Simulation summary

Calculations on the Ni atom at the [1-210]-axis symmetric tilt grain boundary on the (10-12) plane of hcp Ru (substituting for Ru 2.9 Å from the boundary plane, one solute atom per 0.69 nm²) with r²SCAN (remark: this method missed its lab check) yield a segregation energy from a substitutional site in bulk Ru (negative if bound) of -0.09 eV.